First-principles data

- amorphous InGaZnO4 (cooled at 270 K/ps), O atom (bonded to 2 In and 1 Zn; 3.43 Å from the defect) at interstitial H (charge -1; as a hydroxyl; nearest metals In at 2.6 Å, In at 2.7 Å, Ga at 2.8 Å, In at 2.8 Å and In at 3.0 Å): DFT-r2SCAN (remark: such values missed their lab check; a learned potential made the glass; metals trap two of the electrons, and in HSE06 such forms are almost never as stable as charge +1; includes a lasting rearrangement of the glass) ¹⁷O NMR quadrupolar coupling parameter C_Q 4.87 MHz, electric-field-gradient (EFG) asymmetry η 0.33